First-principles data

[DFT-PBEsol] Fe at the bcc Mo Σ9 (114)[1-10] symmetric tilt GB, area per solute atom of 0.84 nm² (remark: only its sign in r2SCAN was checked against measurements): Rice-Wang strengthening energy per solute atom (positive = strengthening, negative = embrittling), solute left at its as-cleaved site = 0.46 eV